First-principles data

Formula, Case, Functional, Principal component of A(¹⁷O) with the smallest absolute value [MHz], Oxygen-17 hyperfine interaction tensor eigenvalue with the middle absolute value [MHz], ¹⁷O principal hyperfine coupling constant (largest in magnitude) [MHz], Core correction A1c to the ¹⁷O Fermi-contact hyperfine coupling [MHz]
tetragonal rutile O₂Sn, "Ir-on-Sn substitution, charge +2, spin 1/2, about D2h symmetry, nucleus: O with 1 Ir at 1.95 Å and 2 Sn at 2.11 to 2.16 Å, 1.95 Å from the atom with the most spin, mean of 4 alike", DFT-HSE06, 7.11, 8.27, -48.5, 15.4